Computed values

CH₃ adsorbed on Al-terminated θ-CuAl₂(001) precovered with 3.3 dimethylaminopropoxide groups per square nanometre, 1.83 nm² cell, dmap: 1-dimethylamino-2-propoxide / rev-vdW-DF2 / nearest surface Al distance from adsorbate C 2.01 Å / d_C–H of the adsorbed species 1.10 Å
CH₂CHNCH₂(ads) on Ni₂Al₃(10-11) with Al termination / rev-vdW-DF2 / nearest surface Al distance from adsorbate C 2.06 Å / nearest surface Al distance from adsorbate N 2.00 Å / maximum C-H bond length within the adsorbate 1.10 Å / d(C–C) in the adsorbate 1.44 Å / maximum C-N bond length within the adsorbate 1.47 Å
CH₃CH(CH₃)NCCH₃ on Al/Cu-terminated η2-CuAl(001) (axis setting b < c < a) / rev-vdW-DF2 / nearest surface Al distance from adsorbate C 2.04 Å / nearest surface Al distance from adsorbate N 2.02 Å / max. C-C bond length (adsorbate) 1.53 Å / maximum C-N bond length within the adsorbate 1.49 Å
CH₃/C-covered γ-TiAl(110) (Al-terminated, 11.0 C/nm²), 1.37 nm² surface supercell / rev-vdW-DF2 (remark: the surface itself rearranges; the layer rearranges into a lower form than its reference; the layer has a lower arrangement that the search missed; may include a further rebuilding of the surface) / nearest surface Al distance from adsorbate C 1.97 Å / d_C–H of the adsorbed species 1.10 Å
CN(ads) on NiAl(100) with Al termination / rev-vdW-DF2 / nearest surface Al distance from adsorbate C 1.99 Å / nearest surface Ni distance from adsorbate C 2.24 Å / nearest surface Al distance from adsorbate N 1.91 Å / d_C–N of the adsorbed species 1.36 Å
CH₃CN adsorbed on (110)-oriented, Al/Co-terminated CoAl after predeposition of 14.3 Al atoms per nm², 0.91 nm² surface supercell / rev-vdW-DF2 / nearest surface Al distance from adsorbate C 2.07 Å / nearest surface Al distance from adsorbate N 1.88 Å / d_C–H of the adsorbed species 1.10 Å / d(C–C) in the adsorbate 1.50 Å / d_C–N of the adsorbed species 1.31 Å
cyclo[C(CH2)CCHCHCH] adsorbed on Al-terminated D023-ZrAl3(110) / rev-vdW-DF2 / nearest surface Al distance from adsorbate C 1.98 Å / nearest surface Zr distance from adsorbate C 2.88 Å / max. C-C bond length (adsorbate) 1.49 Å